DFT results

reaction NH* → H* + N* on Al/Co-terminated CoAl(110) precovered with 6.6 Al(CH3) per nm², simulation cell of 0.91 nm² in the surface plane by harmonic transition-state theory on r2SCAN+rVV10//rev-vdW-DF2 (remark: the same calculation in rev-vdW-DF2 missed its lab check on clean surfaces' barriers; the barrier may be too high, as the path starts above the reactants' lowest state; the layer rearranges into a higher form than its reference, and a lower one may exist; the slab's lower magnetic state isn't used) -> log10 of the backward rate constant in s⁻¹ (300 °C, per site at unit coverages) -0.2
reaction CH3OH* + F* → CH3O* + HF* on the Ir(100) surface by harmonic transition-state theory on optB88-vdW//rev-vdW-DF2 (remark: the same calculation in rev-vdW-DF2 missed its lab check on barriers) -> log10 of the backward rate constant in s⁻¹ (300 °C, per site at unit coverages) 10.8
the reaction SiH3OC(CH3)(CHC(CH3)(O))* → acac* + SiH3* on Ru(10-11), acac: acetylacetonate by harmonic transition-state theory on optB88-vdW//rev-vdW-DF2 (remark: the same calculation in rev-vdW-DF2 missed its lab check on barriers; the path may rise further; it probably has a faster way to split; only an estimate, as no saddle converged) -> log10 of the backward rate constant in s⁻¹ (300 °C, per site at unit coverages) -13.9, log10 of the reaction probability per collision from the gas (300 °C) 0.0
bond-breaking step Si2H6* → SiH3SiH2* + H* on fluorine-precovered molybdenum (321), 10.8 F nm⁻², simulation cell of 1.11 nm² in the surface plane by harmonic transition-state theory on rev-vdW-DF2 (remark: this method missed its lab check on clean surfaces' barriers; an adsorbed state may be short-lived; the saddle is mainly another motion than the bond's breaking) -> log10 of the backward rate constant in s⁻¹ (300 °C, per site at unit coverages) 11.8